Computed values

oxygen interstitial in an amorphous Al₂O₃ capacitor stack with Pt(111) electrodes, d = 1.5 Å from the electrode's outermost plane, interface 2, 9.9×10¹³ cm^-2; PBEsol (remark: one site in one model); number of electrons transferred from the defect to the electrode (Bader) -0.98; net Bader charge of the O atom -1.11 e
H-for-O substitution in a monoclinic HfO₂(010) stack with Pt(111) electrodes on both sides, 1.7 Å from the terminating plane of the electrode at interface 1, local bonding 2 Hf + 1 Pt, density per area 9.4×10¹³ cm⁻²; r2SCAN (remark: one site in one model); number of electrons transferred from the defect to the electrode (Bader) 0.70; H–Pt bond length, the shortest bond of the H atom 1.58 Å; net Bader charge of the H atom -0.19 e
interstitial N in a stack of monoclinic HfO2(010) between Mo(110) electrodes with 5.6 more O per nm², d = 1.2 Å from the electrode's outermost plane, interface 1, 9.4×10¹³ cm^-2; r2SCAN (remark: one site in one model; includes another atom's leaving its site); number of electrons transferred from the defect to the electrode (Bader) -1.30; N–Mo bond length, the shortest bond of the N atom 2.03 Å; net Bader charge of the N atom -1.48 e
V_O in a Ti₃AlC(001)/a-HfO₂/Ti₃AlC(001) stack, 2.1 Å from the terminating plane of the electrode at interface 2, local bonding 2 Hf + 1 Ti, density per area 7.2×10¹³ cm⁻²; HSE06 (remark: one site in one model; run without spin); number of electrons transferred from the defect to the electrode (Bader) -0.01
V_O defect in a stack of a-HfO₂ sandwiched between TaN(001) electrodes, with added O at an areal density of 4.8 nm⁻², interface #2, 3.8 Å from the electrode's outermost atomic layer, in amorphous HfO₂, CN = 3 (Hf), 8.0×10¹³/cm²; r2SCAN (remark: one site in one model); number of electrons transferred from the defect to the electrode (Bader) 0.95; minimum Hf–Hf separation across the vacancy 3.35 Å
an O vacancy in a stack of monoclinic HfO2(010) between TiN(001) electrodes with 7.5 more O per nm², 7.0 Å from the electrode's outer plane at interface 2, in the monoclinic HfO2, at a site bonded to 4 Hf, 9.4×10¹³ per cm²; r2SCAN (remark: one site in one model; only metastable here; a level is partly filled, so the charge isn't a whole one); number of electrons transferred from the defect to the electrode (Bader) 0.03
V_O in a TiN(001)/a-ZrO₂/TiN(001) stack, interface #2, 9.4 Å from the electrode's outermost atomic layer, in amorphous ZrO₂, CN = 4 (Zr), 8.6×10¹³/cm²; HSE06 (remark: one site in one model); number of electrons transferred from the defect to the electrode (Bader) 0.41; minimum Zr–Zr separation across the vacancy 3.11 Å
hydrogen interstitial in an amorphous Al₂O₃ capacitor stack with Mo(110) electrodes, d = 1.3 Å from the electrode's outermost plane, interface 1, 8.9×10¹³ cm^-2; LAK (remark: one site in one model; unstable Bader basins); number of electrons transferred from the defect to the electrode (Bader) -0.36; net Bader charge of the H atom -0.55 e
interstitial N in an W(110)-electroded amorphous HfO₂ stack with an areal O excess of 6.2 nm⁻², d = 1.3 Å from the electrode's outermost plane, interface 1, 8.8×10¹³ cm^-2; LAK (remark: one site in one model); number of electrons transferred from the defect to the electrode (Bader) -1.42; net Bader charge of the N atom -1.71 e
interstitial O in a stack of orthorhombic Hf0.5Zr0.5O2 between TiN(111) electrodes with 5.6 more O per nm², 5.5 Å from the electrode's outer plane at interface 1, in the orthorhombic Hf0.5Zr0.5O2, 6.3×10¹³ per cm²; r2SCAN (remark: one site in one model); number of electrons transferred from the defect to the electrode (Bader) -0.78; net Bader charge of the O atom -1.28 e; O–Zr bond length, the shortest bond of the O atom 2.07 Å
O vacancy in an W(110)–a-Al₂O₃–W(110) sandwich containing 6.2 surplus O atoms per nm², interface #2, 9.5 Å from the electrode's outermost atomic layer, in amorphous Al₂O₃, CN = 3 (Al), 8.8×10¹³/cm²; LAK (remark: one site in one model; unstable Bader basins); number of electrons transferred from the defect to the electrode (Bader) 0.00
F on O's site in a stack of amorphous HfO2 between Ru(0001) electrodes, 3.0 Å from the electrode's outer plane at interface 1, in the amorphous HfO2, at a site bonded to 3 Hf + 1 Ru, 10.5×10¹³ per cm²; LAK (remark: one site in one model; the defect moves or rebonds away from this site; includes another atom's leaving its site); number of electrons transferred from the defect to the electrode (Bader) 0.37; net Bader charge of the F atom -0.82 e